Simulation summary

crystal, symmetry, case, theory, remark, result
Al1 Co1, Pm-3m, "freestanding 0.8 nm thick membrane with (110) surface orientation, made, at 300 K, for charge transport in the [001] direction in a slab of 4 atomic planes", RPBE on rescaled PBEsol geometries, not checked against measurements, ballistic conductance per width 9.23 G₀/nm; ballistic conductance per cross-sectional area 0.880 ×10¹⁵ S/m²; ratio to the bulk's ballistic conductance per area 1.88; ratio to the bulk's conductivity (at the same constant relaxation time) 1.44
N1 Zr1, Fm-3m, "freestanding 0.4 nm thick membrane with (111) surface orientation, made, thickness 3 atomic layers, two Zr-terminated surfaces, T = 300 K, I ∥ [1-21]", RPBE on rescaled r2SCAN geometries, not checked against measurements, ballistic conductance per width (Fermi level shifted by -0.2 eV) 6.32 G₀/nm; ballistic conductance per width (Fermi level shifted by -0.1 eV) 5.61 G₀/nm; ballistic conductance per width (Fermi level shifted by +0.1 eV) 5.69 G₀/nm; ballistic conductance per width (Fermi level shifted by +0.2 eV) 6.42 G₀/nm
Ag, Fm-3m, "free-standing 0.24 nm thick (111) film, 1 atomic layer, 300 K, current along [10-1]", PBEsol on rescaled r2SCAN geometries, not checked against measurements, ballistic conductance per width 3.08 G₀/nm; ballistic conductance per cross-sectional area 1.02 ×10¹⁵ S/m²; ratio to the bulk's ballistic conductance per area 1.10; ratio to the bulk's conductivity (at the same constant relaxation time) 1.17
Mo1 P1, P-6m2, "freestanding 0.65 nm thick membrane with (11-20) surface orientation, made, at 300 K, for charge transport in the [1-100] direction in a slab of 4 atomic planes", RPBE on rescaled r2SCAN geometries, not checked against measurements, ballistic conductance per width 3.04 G₀/nm; ballistic conductance per cross-sectional area 0.362 ×10¹⁵ S/m²; ratio to the bulk's ballistic conductance per area 0.606; ratio to the bulk's conductivity (at the same constant relaxation time) 0.218